First-principles data

Compound, Space group, System, Method, "Mean width of the phonons, as a share of their frequency, at 300 K by the Boltzmann equation in HSE06 [%]", Share of the lattice thermal conductivity that is tunnelling between modes at 300 K by the Boltzmann equation in HSE06 [%]
AlFeF6, "R-3, #148", temperature: 300, Boltzmann equation in the hybrid HSE06, 2.20, 7.00